DFT-r2SCAN run on Sc3Hf2Cu3 (Immm) finished: hyperbolic bandwidth = 0.00 eV, absorptive part ε2 of the interband dielectric function averaged from 800 to 2500 nm = 35
r2SCAN+rVV10 shifted to the HSE06 gap run on Ag2HgS4Sn (No. 31) finished: refractive index n (λ → ∞) = 2.68, high-frequency relative permittivity = 7.17, index of refraction n for 589 nm light = 2.74, zero-frequency electronic birefringence Δn(0) = 0.069, refractive-index anisotropy at 589 nm = 0.171, direct absorption onset at α = 1 μm⁻¹ = 1.10 eV
DFT-r2SCAN run on ZnZr4S8 (R-3m) finished: volume-normalised absorption cross-section of a small spherical particle in water over 400–700 nm = 9.1 μm²/μm³, volume-normalised absorption cross-section of a small spherical particle in water over 700–1350 nm = 10 μm²/μm³
DFT-r2SCAN run on NiCu12Zn3 (P4/mmm) finished: average volume per atom = 11.7 Å3/atom
DFT-r2SCAN run on GeS2Y3 (No. 164) finished: plasma frequency = 3.78 eV, √⟨v_F²⟩ = 6.54 ×10⁵ m/s, electrical resistivity times electron MFP = 23.0 ×10⁻¹⁶ Ω m², min. plasma freq. = 3.44 eV, largest principal value of ωp = 3.94 eV, ρλ product along the best axis = 21.3 ×10⁻¹⁶ Ω m²
DFT-HSE06 run on Ni2O6ScSn (No. 146) finished: calculated band gap = 0.00 eV
r2SCAN+rVV10 run on C16H12N2O (P21) finished: average volume per atom = 8.8 Å3/atom
r2SCAN shifted to the HSE06 gap run on Na8O6Pb (No. 148) finished: ordinary-ray index of refraction at a wavelength of 589 nm = 1.93, index of refraction along c at a wavelength of 589 nm = 1.95